Computed values

r²SCAN predicts that BaW2TeO9 (P21) has a ΔE(VB1–VB2) of 0.07 eV.
r2SCAN+rVV10 gives Ca11InSb9 (Iba2) a ΔE(VB1–VB2) of 0.03 eV.